We ran r²SCAN with a full core hole on an O atom (of a hydroxyl; neighbours Zn at 2.08 Å (which has 5 O), Zn at 2.11 Å (4 O), In at 2.19 Å (5 O); H at 0.975 Å; 0.98 Å from the defect) at interstitial H (charge +1; as a hydroxyl; nearest metals Zn at 2.5 Å, Zn at 2.5 Å, In at 2.7 Å, Ga at 3.0 Å and Ga at 3.0 Å) in amorphous InGaZnO4 (cooled at 270 K/ps) (1 eV broadening, energy scale calibrated to ZnO's measured peak) (remark: such values missed their lab check; a learned potential made the glass) and found that its O K-edge XANES onset energy at σ = 0.25 Mb is 533.74 eV, its center of gravity of the O K-edge absorption from 528 to 548 eV is 539.19 eV, its E$_{peak}$ (O K-edge XAS, peak 1 of 3) is 536.1 eV, its O K-edge NEXAFS peak energy (2nd peak out of 3) is 539.3 eV and its O K-edge photoabsorption peak location (no. 3 of 3) is 542.3 eV.

When substitutional C on the Al site in wurtzite AlN (charge 0, spin 1/2, about Cs symmetry, nucleus: Al with 4 N at 1.87 to 2.03 Å, 3.15 Å from the atom with the most spin) is calculated with PBEsol on HSE06 geometries (remark: the isotropic part lacks core polarization), the a$_{iso}$(²⁷Al) is 96.3 MHz and the axial part b of the aluminum-27 hyperfine interaction (A∥ = A$_{iso}$ + 2b) is 4.77 MHz.

We ran r²SCAN+rVV10 on the reaction BH3(g) + H* → BH2* + H2(g) (exchange with a surface group; the two bonds swap partners) at a surface Ge atom on hydrogen-covered germanium (001) 2×1 surface (2.56 nm² cell) and found that its ΔZPE of reaction (separated reactants → separated products) is -0.07 eV.

We ran PBEsol + non-self-consistent spin-orbit coupling on rescaled r²SCAN geometries on NbP (space group I4$_{1}$md) (remark: not checked against measurements) and found that its ballistic conductance per cross-sectional area of the bulk crystal for [1$\bar{1}$0] transport at room temperature is 0.0645 ×10¹⁵ S/m².

We ran RPBE-D3//r²SCAN+rVV10 on acetic acid adsorbed on hydroxylated α-Al2O3(0001), with 15.3 bridging OH per nm² (coverage 0.73 per nm², intact) (remark: not checked against measurements) and found that its binding energy to the surface (negative if bound) is -0.93 eV.

We ran rev-vdW-DF2 on the reaction Ru(EtCp)(dmpd)(g) + 4 H2(g) → Ru(s) + 7 C2H4(g) (dmpd: 2,4-dimethylpentadienyl) (remark: this method missed its lab check, putting depositions too far uphill) and found that its electronic energy of reaction is 2.35 eV, its free energy change of the reaction at 200 °C, 1 bar of each gas is 0.28 eV, its free energy change of the reaction at 300 °C, 1 bar of each gas is -0.22 eV and its free energy change of the reaction at 400 °C, 1 bar of each gas is -0.69 eV.

When the first intermediate in the aqueous oxidation of the Si-Si bond of SiH2(OH)-SiH2CH3 (a cluster model of carbon-doped silicon) by peracetic acid (3 further explicit waters, etchant at 1 mol/L, multistep oxidation; at this point: adduct) is calculated with ωB97M-V/SMD//B3LYP-D4, the Si–Si(leaving group) Wiberg bond index is 0.95, the IAO partial charge of the central Si is 0.83 e and the intrinsic atomic orbital (IAO) charge of the departing silicon is 0.57 e.

We ran RPBE ΔSCF on r²SCAN+rVV10 geometries on an N atom (bonded to 3 C, and to Ir of the surface) of intact adsorbed NMe3 on bare Ir(111) (coverage 0.98 per nm²) (remark: not checked against measurements) and found that its core-level N 1s binding-energy shift (relative to N bonded to 3 C in gaseous NMe3, after adding the adsorbate-free surface's work function) is 0.68 eV.

When an In atom (bonded to 5 O at 1.99 to 2.31 Å) in amorphous In-Ga oxide (In:Ga = 3:1) (defect-free, quenched sample 4) is calculated with r2SCAN (remark: such values missed their lab check, which had only other elements; a learned potential made the glass), the ¹¹⁵In quadrupolar coupling constant C_Q is -425 MHz and the EFG asymmetry parameter η is 0.56.

When a two-atom system of uncharged As and Pd in free space (lowest electronic state found, relative to the separate atoms) is calculated with scalar-relativistic MP2 (remark: not checked against measurements), the interaction potential at an internuclear distance of 0.45 Å is 3165.7 eV, the interaction potential at an internuclear distance of 0.5 Å is 2249.4 eV, the interaction potential at an internuclear distance of 0.6 Å is 1205.2 eV, the interaction potential at an internuclear distance of 0.7 Å is 704.5 eV, the interaction potential at an internuclear distance of 0.8 Å is 433.7 eV and the interaction potential at an internuclear distance of 0.9 Å is 272.3 eV.

When the adsorbed product of the step SiMe3(NMe2) → SiMe3* + NMe2* on clean (100)-oriented TiN surface (coverage 0.86 per nm²) is calculated with r²SCAN on r²SCAN+rVV10 geometries (remark: the product may have lower forms), the post-adsorption work function φ is 2.57 eV.

When the reaction Ru(cymene)(chd) → Ru(cymene)* + chd (with further changes of bonds; Ru(cymene)(chd) = (1,3-cyclohexadiene)(p-cymene)ruthenium) on amorphous SiO$_{2}$ surface bearing 4.1 OH groups per nm² (1.45 nm² cell) is calculated with HSE06-D3(BJ)//r²SCAN+rVV10 (remark: r2SCAN+rVV10 missed its lab check on barriers; a lower path may exist; one patch of a glass that a learned potential made; other bonds change too; the products lie above the transition state; the saddle may be that of another motion; the slab has a lower form), the barrier height measured from the adsorbed state is 1.93 eV and the transition-state level, with the zero of energy at the separated reactants is 0.56 eV.

When a vacancy of Hf in HfSiO4 (space group I41/amd) (charge -4, atom: Hf with 8 O at 1.96 to 2.43 Å, 3.5 Å from the defect) is calculated with r²SCAN ΔSCF (remark: such values missed their lab check, which had only other elements; the frozen core may make Hf's shifts 10 to 20% too large), the Hf 4f binding energy shift with respect to the pristine bulk is -1.50 eV, the initial-state component of the hafnium 4f XPS chemical shift, referenced to the defect-free host is -1.55 eV and the final-state relaxation contribution to the Hf 4f BE shift from the perfect-lattice value is 0.05 eV.

When the gas-phase ion-pair formation e⁻ + SiMe2(NEtMe) → SiMe2⁻ + NEtMe⁺ (rearranged) + e⁻ is calculated with PBE0-D3(BJ)//ωB97X-D3(BJ) (remark: not checked against measurements), the thermochemical threshold at 0 K is 7.67 eV.

When the fifth transition state in the aqueous cleavage of the Si-O bond of SiF3-OB(OH)3⁻ (a cluster model of borosilicate glass) by HF with H3O⁺ (3 further explicit waters, etchant at 1 mol/L, its parts already together, associative path; at this point: Si-O breaks) is calculated with ωB97M-V/SMD//B3LYP-D4, the Si(central)–O(leaving) Wiberg index is 0.07, the IAO partial charge of the central Si is 2.04 e and the intrinsic atomic orbital (IAO) charge of the departing oxygen is -0.75 e.

We ran r²SCAN-D4//ωB97X-D3(BJ) on gas-phase ligand exchange between Ga(C$_{2}$H$_{5}$)$_{3}$ and Si$_{2}$H$_{6}$ to form GaH(C$_{2}$H$_{5}$)$_{2}$ and CH$_{3}$CH$_{2}$SiH$_{2}$SiH$_{3}$ (remark: not checked against measurements) and found that its ΔH‡(298 K) relative to separated reactants on the singlet surface is 88.1 kJ/mol.

When hexafluoroacetylacetone (enol) adsorbed on hydroxylated monoclinic ZrO2(-111), with 4.5 bridging OH per nm² (coverage 0.75 per nm², intact) is calculated with HSE06-D3//r²SCAN+rVV10 (remark: not checked against measurements; at best metastable, as a reacted form is lower in r2SCAN+rVV10; a bond of the surface opens), the binding energy to the surface (negative if bound) is -1.74 eV.

We ran r²SCAN+rVV10 on an unsupported 6-cation-layer HfO$_{2}$ (001) slab cleaved from the monoclinic P21/c phase (2×1 cell, bare, doped with 1 La for Hf and 1 interstitial H per 53 Å² cell, dopants in the outermost cation layer) (remark: not checked against measurements) and found that its E$_{sol}$ (from H$_{2}$O and hexagonal La$_{2}$O$_{3}$, releasing m-HfO$_{2}$) is -2.584 eV per La and its Δ(E$_{vac}$,near − E$_{vac}$,far) on doping (faces near to and far from the dopants) is -1.10 eV.

We ran PBEsol on HSE06 geometries on C on O's site in beta-Ga2O3 (space group C2/m) (charge +3, spin 1/2, on the O site with 3 Ga at a mean 1.91 Å, about C1 symmetry, nucleus: O with 1 C at 1.37 Å and 2 Ga at 1.94 to 2.20 Å, 1.37 Å from the atom with the most spin) (remark: this charge is never the stable one) and found that its isotropic ¹⁷O HFCC is -2.92 MHz, its anisotropic part b of the ¹⁷O hyperfine interaction (A∥ = a$_{iso}$ + 2b) is -13.8 MHz, its ¹⁷O NQCC is -6.21 MHz and its ∫(ρ↑ − ρ↓) dV over the atom's Voronoi cell is 0.081 electrons.

When F adsorbed on Rh(111) (the most weakly bound atom of an adsorbed layer of 10.6 F atoms/nm² (6 per cell), with the others left on the surface, most stable site) is calculated with rev-vdW-DF2, the vibrational wavenumber of F in the frozen host (lowest of its three modes) is 99 cm^-1, the F vib. freq. (fixed host, 2nd highest of 3 modes) is 106 cm^-1 and the wavenumber ν̃ of the highest of three localised fluorine vibrations in a static lattice is 521 cm^-1.

When a free-standing 3.98 nm thick (0001) film of MoP (space group P-6m2) (25 atomic layers, both faces Mo-terminated, 300 K, current along [11-20]) is calculated with r2SCAN (remark: not checked against measurements), the ballistic Landauer conductance per width is 28.9 G₀/nm, the ballistic conductance per unit area is 0.564 ×10¹⁵ S/m², the Sharvin conductance per unit area relative to the bulk value is 0.941 and the bulk-normalized conductivity (CRTA, same τ as bulk) is 0.732.

When aluminum (110) surface, bare before adsorption, with 6.7 × 10¹⁴ I atoms/cm² adsorbed (0.90 nm² cell) is calculated with rev-vdW-DF2//r²SCAN+rVV10 (remark: r2SCAN+rVV10 missed its lab check on level shifts), the work function is 4.90 eV and the ΔΦ relative to the unmodified surface is 0.64 eV.

We ran harmonic transition-state theory on r²SCAN+rVV10//rev-vdW-DF2 on the reaction Ni(acac)2* → Ni(CH3C(O)CHC(CH2)O)(acac)* + H* on Ni/Si-terminated NiSi(111) precovered with 2.6 Si per nm² (1.54 nm² cell, acac: acetylacetonate) (remark: the same calculation in rev-vdW-DF2 missed its lab check on clean surfaces' barriers; may be too fast, as any rise to the separated fragments isn't counted) and found that its log10(k$_{f}$/s⁻¹) at 200 °C is -2.8, its log10(k$_{f}$/s⁻¹) at 300 °C is -0.1, its log10(k$_{f}$/s⁻¹) at 400 °C is 1.7 and its log10 of the probability of reaction per surface impingement from the gas at 300 °C is 0.0.

When HF-assisted B–F bond hydrolysis in aqueous [B(OH)$_{3}$-F]⁻ (3 further explicit waters, etchant at 1 mol/L, dissociative path) is calculated with LC-ωPBE-D3(BJ)/SMD//B3LYP-D4 (remark: this method missed its lab check), the ΔG‡(25 °C, largest rise from reactants or any earlier minimum) is 41.4 kJ/mol and the common logarithm of the transition-state theory (TST) rate per bond per second in 1 molar etchant at 25 °C is 5.5.